Computed values

Compound & System & Functional & Remark & ⟨ICOHP⟩ of H–O bonds, added H bound to 1 O [eV] & ICOBI_avg (H–O) for added H with 1 H–O bonds \\
\hline
HCl/SiO$_2$(0001) (α-quartz, 1.4 molecules nm⁻² adsorbed on the clean siloxane-bridged surface) & periodic surface cell, 1.44 nm² in area & r²SCAN+rVV10 & a rebuilt layer, which a real surface needn't reach; from a provisional projection & -9.62 & 0.72 \\
HCl-treated ZnO(10$\bar{1}$0) (wurtzite, bare before treatment, 0.7 molecules adsorbed per nm²) & periodic surface cell, 1.34 nm² in area & r²SCAN+rVV10 & from a provisional projection & -9.32 & 0.79 \\